| Compound | Space group | Method | V/N [A^3/atom] |
|---|---|---|---|
| SnSeS | I212121 | DFT-PBEsol | 29.0 |